{"compound": "Ba1 F6 S1", "space_group": "C2", "method": "HSE", "computed E_gap [eV]": 5.99}
{"compound": "Ti2CdBr4", "space_group": "C2/m", "method": "HSE03", "computed E_gap [eV]": 0.00}
{"compound": "At1 I7 Sn4", "space_group": "Cm", "system": "cell parameters taken from Pb₄AtI₇", "method": "rVV10", "computed E_gap [eV]": 1.52}
{"compound": "B2 Co3 Dy1", "space_group": "P6/mmm", "method": "OFR2", "computed E_gap [eV]": 0.00}
{"compound": "Cd1 Cu2 Se4 Ti1", "space_group": "Amm2", "method": "DFT-LDA", "computed E_gap [eV]": 0.00}
{"compound": "Ca1 H1 Hg1 P1", "space_group": "P6₃mc", "method": "HSE", "computed E_gap [eV]": 1.38}
{"compound": "TlI-type SnS", "system": "(010) biaxial strain, ε = +2%", "experiment": "unstrained SnS (Pnma): band gap 1.1 eV", "method": "optB88-vdW", "computed E_gap [eV]": 0.79}
{"compound": "H1 O1 Se1 Yb1", "space_group": "P2₁/m", "method": "HSE12s", "remark": "4f levels left out", "computed E_gap [eV]": 3.12}
{"compound": "ordered In₀.₅Ga₀.₅S₀.₅Te₀.₅", "space_group": "P3m1", "method": "HSE06+D3(BJ)", "computed E_gap [eV]": 0.26}
{"compound": "Ge1 Li9 Mg2 O3", "space_group": "P3̄m1", "method": "HSE", "computed E_gap [eV]": 0.00}
{"compound": "Au2 Pt1 Ti3", "space_group": "P4/mmm", "system": "cell parameters taken from Sc₃PtAu₂", "method": "HSE", "computed E_gap [eV]": 0.00}
{"compound": "ordered Mg₀.₂₅Hg₀.₂₅Zn₀.₅Te₀.₅Se₀.₅", "space_group": "P1", "method": "GLLB-SC", "computed E_gap [eV]": 1.61}
{"compound": "Fe1 Ni1", "space_group": "R3̄m", "method": "PBEsol+DMFT", "computed E_gap [eV]": 0.00}
{"compound": "Ba1 Cs2 Pb2 Te4", "space_group": "C2/m", "system": "[001]–[010] shear strain: +2.4%", "method": "GW (G0W0 from HSE06)", "computed E_gap [eV]": 1.68}
{"compound": "Ni7 Sn1", "space_group": "P6̄m2", "system": "-3.6% biaxial strain in (0001), no Poisson relaxation", "method": "GGA-PBEsol", "computed E_gap [eV]": 0.00}
{"compound": "Ag3 Fr1 K2 Sb2", "space_group": "R3̄m", "method": "HSE", "computed E_gap [eV]": 1.62}